DFT results

According to DFT-HSE06, the (001) surface of Ag2ZnSnS4 (I-42m) (ending in half a plane of Ag over 2 S, from the bulk band edges) has a CBM depth below vacuum of 4.22 eV.

According to r2SCAN+U, the (12-1) face of La<sub>3</sub>O<sub>7</sub>W (P2<sub>1</sub>/m) (O-terminated, with O and O beneath, from the bulk band edges) has a CBM depth below vacuum of 2.49 eV.